| Compound | Space group | System | Functional | Result |
|---|---|---|---|---|
| LaYAl2O6 | I-42m | +3% isotropic strain within the (100) plane | PET-OMAD-S (machine-learned potential) | energy relative to the unstrained cell 22.05 meV/atom; mean in-plane stress, positive in tension 10.75 GPa |
| spinel cadmium indate | - | -1.5% isotropic strain within the (001) plane | PET-MAD-S 1.6 (machine-learned potential) | energy relative to the unstrained cell 2.624 meV/atom; mean in-plane stress, positive in tension -2.015 GPa |
| BaCoFeAs2 | I-4m2 | +1% isotropic strain within the (001) plane | MACE-MPA-0 (machine-learned potential) | energy relative to the unstrained cell 0.903 meV/atom; mean in-plane stress, positive in tension 0.730 GPa |
| GeSiCSn | Pmn21 | +2% [001] uniaxial strain | DFT-LDA | energy relative to the unstrained cell 3.055 meV/atom; uniaxial stress, positive in tension 2.821 GPa |
| ordered Ge0.75Sn0.25 | P-4m2 | +2% biaxial strain in (100), no Poisson relaxation | MACE-MPA-0 (machine-learned potential) | energy relative to the unstrained cell 7.871 meV/atom; mean in-plane stress, positive in tension 2.275 GPa |
| ordered CdS0.6Se0.4 | Cm | -3% isotropic strain within the (001) plane | PET-OMAD-S (machine-learned potential) | energy relative to the unstrained cell 8.829 meV/atom; mean in-plane stress, positive in tension -1.851 GPa |
| Nb2MoWS8 | - | 2D form, both in-plane lattice constants changed by +1% | PET-OMat-S (machine-learned potential) | energy relative to the unstrained cell 2.776 meV/atom; mean in-plane stress, positive in tension 1.404 N/m |
| ordered Hg0.125Zn0.875Te | Pm | +3% biaxial strain in (010), no Poisson relaxation | PET-OMat-S+D3(BJ) (machine-learned potential) | energy relative to the unstrained cell 16.48 meV/atom; mean in-plane stress, positive in tension 2.862 GPa |
| ordered Ga0.75Al0.25As | Pmm2 | -2% isotropic strain within the (100) plane | GFN1-xTB (tight binding) | energy relative to the unstrained cell 6.578 meV/atom; mean in-plane stress, positive in tension -2.305 GPa |
| MoPt2 | Immm | -1.2% isotropic strain within the (001) plane | MEAM (force field) | energy relative to the unstrained cell 5.657 meV/atom; mean in-plane stress, positive in tension -5.058 GPa |
| cubic dititanium carbide | - | -1.5% isotropic strain within the (001) plane | PET-OMat-S (machine-learned potential) | energy relative to the unstrained cell 2.614 meV/atom; mean in-plane stress, positive in tension -2.184 GPa |
| Li2TaNbO6 | R-3 | +2% uniaxial strain along [11-20], other dimensions held | MACE-MPA-0 (machine-learned potential) | energy relative to the unstrained cell 3.576 meV/atom; uniaxial stress, positive in tension 5.134 GPa |